Formula  Case  Functional  Remark  Result
an O vacancy with 2 N in place of 2 O beside it near the interface of amorphous Al2O3 on amorphous In3GaZn2O8  0.4 Å into the amorphous In3GaZn2O8 from interface 1  TASK  one site in one model; one charge is only metastable; the glass itself may hold the carrier; includes a wider rearrangement of the stack; a broken-symmetry spin state; the same calculation in HSE06 missed its lab check  transition level above valence band of amorphous In3GaZn2O8 (+3/+2) -0.21 eV
interstitial O near the interface of amorphous HfO2 on amorphous In3GaZn2O8  5.9 Å into the amorphous HfO2 from interface 1, bonded to 2 Hf + 1 O at charge +2, bonded to 3 Hf at charge -2  TASK  one site in one model; a metastable level in HSE06; the glass itself may hold the carrier; includes a wider rearrangement of the stack; the defect moves or rebonds away from this site; not converged with the cell's size; the same calculation in HSE06 missed its lab check  transition level above valence band of amorphous In3GaZn2O8 (+2/+1) 1.13 eV